Simulation summary

hydroxylated α-Al2O3(0001) surface with 15.3 bridging OH groups per nm², surface O atom (bonded to 2 Al, and to Hf of the adsorbate; accepting an H bond from O; level with the adsorbate-free surface's top heavy atom) beside the adsorbed product of the step O-H* + HfCl4 → O-HfCl3* + HCl, at a coverage of 0.73/nm² / r2SCAN+rVV10 (remark: the product may have lower forms) / shortest O–Al bond 1.83 Å / longest O-Al bond distance 1.94 Å / O–Hf(ads) bond length 1.98 Å / acceptor···H separation in the H bond accepted from O–H 2.24 Å